Computed values

crystal, space group, case, functional, remark, energy of formation for net charge +2 with the electron chemical potential at the VBM [eV], energy of formation for net charge +1 with the electron chemical potential at the VBM [eV], energy of formation for net charge 0 with the electron chemical potential at the VBM [eV], energy of formation for net charge -1 with the electron chemical potential at the VBM [eV], formation energy with the Fermi level at midgap [eV]
wurtzite ZnO, P63mc, "As on O's site, in the growth that favours it most, with chemical potentials relative to the elements of -0.22 eV for As and -3.06 eV for O", r²SCAN with HSE06 band edges, not checked against measurements, 0.50, 1.29, 2.70, 4.70, 2.56